According to RPBE ΔSCF on r2SCAN+rVV10 geometries, a C atom (bonded to 3 H and C; C-C 1.52 Å) of intact adsorbed Hf(OEt)4 on pristine molybdenum (110) substrate (adsorbed at a surface density of 0.65 × 10¹⁴ per cm²) (remark: not checked against measurements; a charge-transfer final state, so the main line may lie higher) has a core-level C 1s binding-energy shift (relative to C bonded to 3 H and C in gaseous Hf(OEt)4, 1.52 Å from its heavy neighbour, after adding the adsorbate-free surface's work function) of -1.01 eV.
According to r2SCAN, C_O-H complex near the a-Al2O3/a-In3GaZn2O8 interface (0.3 Å into the a-Al2O3 from interface 1) (remark: one site in one model; a metastable level in HSE06; the glass itself may hold the carrier; includes a wider rearrangement of the stack; its depth differs with its charge; the same calculation in HSE06 missed its lab check) has a transition level above valence band of amorphous In3GaZn2O8 (+4/+3) of 0.83 eV.
According to r2SCAN, an added Sb atom in Ti3SiC2 (P63/mmc) (having taken the site of one Si, which it pushed off) has a Bader charge of Sb of -0.94 e, a magnetic moment of Sb of 0 μB, a relaxation volume of 16.4 Å³, a shortest Sb-Ti distance of 2.74 Å and a shortest Sb-Si distance of 3.13 Å.
According to LDA, CaTiO3 perovskite (2 Bi_Ca + 1 Ca vacancy per 8 f.u.) (unstressed, most stable arrangement identified, Pm space group, pseudo-cubic notation with a ≤ b ≤ c) (remark: not checked against measurements; the perovskite cell's tilts and polarity may come from its cation order; the cell is polar, so this may be a frozen ferroelectric's response; includes local shifts around the defects) has an ionic polarization from formal charges of 13.1 μC/cm².
At the r2SCAN with semicore states level, the 102 O atoms in amorphous multicomponent oxide with In, Ga and Zn cations in a mole ratio of 1:4:1 (quenched structure 6, no defects) (remark: such values missed their lab check; a learned potential made the glass) shows a mean size of the quadrupole coupling C_Q of ¹⁷O (over all) of 4.88 MHz, a mean size of the quadrupole coupling C_Q of ¹⁷O (over the 86 bonded to 3 metals) of 5.18 MHz and a mean size of the quadrupole coupling C_Q of ¹⁷O (over the 14 bonded to 4 metals) of 2.97 MHz.
According to RPBE on r2SCAN geometries, Ca incorporated on the Ir sublattice in IrO2 (P4_2/mnm, No. 136) (Δμi ≤ 0 and vacancy E_f ≥ 0 as the only bounds on the rich limits, no limits from other compounds) (remark: not checked against measurements) has a solution energy (Ir-rich, Ca from bulk Ca) of -3.64 eV and a solution energy (O-rich, Ca from bulk Ca) of -5.47 eV.
At the transition-state theory on rev-vdW-DF2//r2SCAN+rVV10 level, the reaction OH* + N2H4 → NHNH2* + H2O (surface group's replacement) on hydroxylated rutile SnO2(110) with terminal OH at 4.7 nm⁻² and bridging OH at 4.7 nm⁻² (surface cell area 1.29 nm²) (remark: not checked against measurements; a spin crossing wasn't calculated; charge probably enters the slab's conduction band, so it's sensitive to the k-mesh and method; sensitive to the slab's thickness) shows a log10 of the rate constant of crossing the barrier in s⁻¹ (from the adsorbed state, 300 °C) of 7.4 and a log10 of the rate constant of crossing the barrier in s⁻¹ (from the adsorbed state, 400 °C) of 8.3.
According to RPBE on rescaled rev-vdW-DF2 geometries, a chemisorbed atomic H layer on the W(110) surface (H coverage of 10.5 atoms/nm²) (remark: the same calculation in rev-vdW-DF2 missed its lab check on pure metals) has a mean adsorption energy per H atom (H taken from gaseous ½ H2, negative if exothermic) of -0.59 eV.
At the RPBE ΔSCF on r2SCAN+rVV10 geometries level, a Br atom (bonded to Ti, and to 2 Rh of the surface; one of 2 alike) of intact adsorbed TiBr4 on pristine rhodium (111) substrate (adsorbed at a surface density of 1.01 × 10¹⁴ per cm²) (remark: its lab check passed, but had no case like this; partly dissociated, with a bond stretched by over 18%) shows a core-level Br 3d5/2 binding energy (from the Fermi level, calibrated to one measured line) of 69.12 eV.
At the ωB97M-V//ωB97X-D3(BJ) level, the gas-phase dissociation Pd(NH2)(acac)⁻ → Pd(acac)⁻ + NH2 (acac: acetylacetonato) (remark: not checked against measurements) shows a dissociation energy at 0 K of 2.86 eV.
According to HSE06, the Al–Te complex (Al(Si)–Te(Si)) in c-Si (charge 0, spin 1/2, about C3v symmetry, nucleus: Si with 3 Si at 2.34 Å and 1 Te at 2.62 Å, with the most spin, mean of 3 alike) (remark: the cell is far too small for this state; the isotropic part lacks core polarization) has an isotropic ²⁹Si hyperfine coupling a of -11.8 MHz and an axial ²⁹Si hyperfine coupling b (A∥ = a + 2b) of -8.72 MHz.
At the HSE06-D3//r2SCAN+rVV10 level, BCl3 adsorbed on bare β-Si3N4(10-10) (coverage 0.76 per nm², intact) (remark: not checked against measurements; at best metastable, as a reacted form is lower in r2SCAN+rVV10; a bond of the surface opens) shows an adsorption energy (negative if bound) of -1.32 eV.
According to rev-vdW-DF2//r2SCAN+rVV10, the etch step (*Ge)2(*GeCl)SiCl + Cl(g) → (*Ge)(*GeCl)SiCl2 + *Ge• (Cl• breaking the Si-Ge back bond, from the Si side) on Si0.5Ge0.5(100)-(2×1) slab with every dimer atom bonded to a single Cl (four-coordinate silicon site, initial bond distances 2.04 Å to chlorine and 2.38, 2.39 and 2.46 Å to germanium, 1.22 nm² cell) (remark: r2SCAN+rVV10 missed its lab check on barriers; one random arrangement of the alloy; semilocal DFT tends to lower or remove radicals' barriers; the saddle may be that of another motion) has an activation barrier (from the adsorbed state) of 0.03 eV.
At the binary-encounter-Bethe (BEB) theory on G0W0 levels//ωB97X-D3(BJ) level, gaseous AgH (name: silver monohydride) (remark: not checked against measurements) shows a peak total electron-impact ionization cross section of 6.37 Å² and an electron energy at the peak of the ionization cross section of 79 eV.
According to HSE06, Co on C's site in C (Fd-3m) (charge -1, spin 1, about C3v symmetry) has a net spin on all the C atoms of 0.71 electrons and a net spin on all the Co atoms of 1.29 electrons.
At the r2SCAN level, Ru replacing Si at the coincidence heterointerface of the tetragonal polymorph of MoSi2, (110) face, and the Ta-terminated (0001) face of WC-prototype TaN (substituting on the most open Si site, one solute atom per 0.71 nm², matched at 4:9 surface cells, rotated by 0.1°, TaN strained by 2.8% and 2.5%) (remark: not checked against measurements; an idealized interface, with no sites tried inside the TaN; may not be fully relaxed) shows a segregation energy from a substitutional site in bulk MoSi2 (negative if bound) of -2.99 eV.
According to RPBE//r2SCAN+rVV10, the reaction H2S(g) → S(surface) + H2(g) on CoSi2(111) with Si–Co–Si trilayer termination and 12.8 S atoms nm⁻² adsorbed on the initially clean surface (surface unit cell of 1.10 nm²) (remark: not checked against measurements; a rebuilt layer, which a real surface needn't reach) has a mean reaction energy (from zero up to this coverage) of -0.52 eV.
At the B3LYP-D4/C-PCM level, the H3O⁺ acid hydrolysis of the Si-H bond in Si(SiH3)F2-H in aqueous solution (Si cluster model) (3 added explicit waters, c(etchant) = 1 mol/L, along the associative path) (remark: this method missed its lab check; probably too high, as the hydronium must stay beside the bond) shows a Gibbs energy rise at 25 °C (between the two points that set ωB97M-V's barrier) of 106.7 kJ/mol.
At the DD-PBE0 on HSE06 geometries level, the Y–vacancy complex (Y(La)–v(O)) in A-type La2O3 (charge +1, spin 1/2, on the O site with 6 La at a mean 2.73 Å, about Cs symmetry, nucleus: La with 6 O at 2.30 to 2.70 Å, 4.11 Å from the atom with the most spin) shows a net spin on the atom (in its Voronoi cell) of 0.117 electrons.
According to r2SCAN, an O atom (bonded to 4 In; 2.91 Å from the defect) at an O vacancy (charge 0; the missing O was bonded to 3 In; nearest metals In at 2.3 Å, In at 2.3 Å, In at 2.4 Å, In at 2.8 Å and In at 3.2 Å) in amorphous indium-zinc oxide (5:1 In:Zn) (remark: such values missed their lab check; a learned potential made the glass) has a quadrupole coupling C_Q of ¹⁷O of 2.49 MHz and a field-gradient asymmetry η of 0.37.
According to rev-vdW-DF2, the band of the bend of OH bonded to Hf and Si (one mode per cell) at the reacting site after the step O-HfI3* + H2S → O-HfI2(SH)* + HI (earlier: HfI4 binds at O-H and loses I as HI) on α-cristobalite SiO2(101) slab bearing 4.9 single silanols (≡Si-OH) per square nanometer of surface (1.6 nm² supercell) (remark: such values missed their lab check in r2SCAN+rVV10; the product may have lower forms) has a harmonic wavenumber of 1067 cm-1.
At the B3LYP-D4/C-PCM level, the first intermediate on the aqueous Si–N cleavage pathway for H3PO4-assisted water attack on the silicon nitride cluster Si(OH)3-NHSiF3 (3 further explicit waters, etchant at 1 mol/L, associative path; at this point: adduct) shows a Si-N distance (bond to the leaving group) of 2.003 Å.
At the ωB97M-V/C-PCM//B3LYP-D4 level, the aqueous cleavage of the B-N bond of B(NH2)2-NHB(NH2)2 (a cluster model of boron nitride) by HF (3 further explicit waters, etchant at 1 mol/L, associative path) (remark: this method missed its lab check; in ωB97M-V/SMD it lies below a neighboring minimum, so is no barrier from that side) shows a Gibbs energy of the second transition state relative to the separated reactants (H transfer, 25 °C) of 32.0 kJ/mol and a Gibbs energy of the third transition state relative to the separated reactants (H transfer, 25 °C) of 30.3 kJ/mol.
According to r2SCAN on HSE06 geometries, the Li–Ti complex (Li(Al)–Ti(Al)) in wurtzite AlN (P6_3mc, No. 186) (charge -2, spin 1/2, about Cs symmetry, nucleus: Ti with 4 N at 1.86 to 2.16 Å, part of the defect and with the most spin) (remark: transition-metal guests' couplings missed their lab check; much of the isotropic part may be the PAW potential's error; the orbital term is left out, and may be large; in a test radical the isotropic part was over 25% off the all-electron value) has an isotropic ⁴⁷Ti hyperfine coupling a of 29.1 MHz.